PBE gives the (11-20) surface of Ge3Si (P3m1) (9.9 Å film, hydrogen-capped) a calculated minimum direct band gap of 1.361 eV.
PBE predicts that the Cd2ZnTe3 (11-20) surface (P3m1, No. 156) (thickness t = 9.1 Å) has an electron affinity χ of 3.84 eV.
rev-vdW-DF2 gives PbTiTe3 (R3m) a heat of formation of -0.48 eV/atom.
PBEsol gives the Hf2W2N5 (010) surface (C2/m, No. 12) (thickness t = 6.4 Å) a surface energy σ of 1.50 J m-2.